We ran transition-state theory on r2SCAN+rVV10 on H2 adsorbed on amorphous SiO2 with 4.1 OH per nm², carrying the product of O-H* + Ru(C6H6)(chd) → O-Ru(C6H6)(chd·H)* (1.45 nm² cell, gas at 10 Pa) (remark: not checked against measurements; one patch of a glass that a learned potential made; the precursor's own reaction is doubtful; the reference surface relaxed to a lower form; the slab has a lower form) and found that its log10 of the equilibrium fractional coverage by the intact molecule, ignoring reactions (250 °C) is -8.2. We ran transition-state theory on optB88-vdW//r2SCAN+rVV10 on (cyclopentadienyl)tris(dimethylamido)hafnium adsorbed on a full inhibitor layer of N,N-dimethylaniline (bound by PhNMe2 → C8H10N* + ½ H2; 1.9 per nm²), less one molecule per cell, on clean ruthenium (0001) surface (1.57 nm² cell, gas at 10 Pa) (remark: not checked against measurements; with estimated vibrations) and found that its log10 of the equilibrium fractional coverage by the intact molecule, ignoring reactions (250 °C) is -2.4.